DFT results

We ran optB88-vdW on PtGe2 (Fm-3m) and found that its bulk modulus is 102 GPa.
We ran r2SCAN on a neutral Se-on-S antisite (site 5 of 5) in Pb5SnS5Se (Pm) (24-atom cell, from the pure elements) and found that its defect formation energy is 0.06 eV.